[r2SCAN+rVV10] SrGe2I6 (C2/m), -2% biaxial strain in the (001) plane: longest I–neighbour distance in the first coordination sphere = 3.266 Å, strain component in the direction normal to (001) = 2.559 %
[PET-MAD-S 1.6 (machine-learned potential)] GeGa2S4 (C2/m, #12): E_f = -0.53 eV per atom